Computed values

According to r2SCAN meta-GGA, Li2Sr8B20O36(B2O5)(OH)2 (P-1) has a B0 of 80 GPa.
According to r2SCAN meta-GGA, Nb2CuSi2 (Immm) has a B0 of 198 GPa.
According to r2SCAN meta-GGA, FeAlSi2 (Cmcm) has a B0 of 164 GPa.
At the r2SCAN meta-GGA level, tetragonal VCrRhPt (I-4m2, tetragonal) shows a B0 of 199 GPa.
At the r2SCAN meta-GGA level, tetragonal La2Ni3IrSn4 (P-4m2, tetragonal) shows a B0 of 107 GPa.
At the r2SCAN meta-GGA level, tetragonal Sc2PtGa8 (P4/mmm, tetragonal) shows a B0 of 93 GPa.
At the r2SCAN+U level, triclinic Na3MgMn2O6 (P1, triclinic) shows a B0 of 119 GPa.
At the r2SCAN meta-GGA level, tetragonal Sr2ZnGa4Ge3 (P-4m2, tetragonal) shows a B0 of 58 GPa.
According to r2SCAN meta-GGA, Zr3Al2 (P4/mbm) has a B0 of 112 GPa.
According to r2SCAN meta-GGA, tetragonal Ba2In5Ga3 (P-4m2, tetragonal) has a B0 of 44 GPa.
At the r2SCAN meta-GGA level, BaY2GeN4 (Cmcm) shows a B0 of 134 GPa.
According to r2SCAN meta-GGA, orthorhombic Ba3Zn4Sn4 (Immm, orthorhombic) has a B0 of 43 GPa.
At the r2SCAN+rVV10 level, monoclinic AsP (P2/m, monoclinic) shows a B0 of 28 GPa.
According to r2SCAN meta-GGA, rhombohedral Y3Pt8Ag (R3m, rhombohedral) has a B0 of 174 GPa.
According to r2SCAN meta-GGA, hexagonal Ni3Ge (P6_3/mmc, hexagonal) has a B0 of 215 GPa.
At the r2SCAN meta-GGA level, cubic TaCoIrZn (F-43m, cubic) shows a B0 of 231 GPa.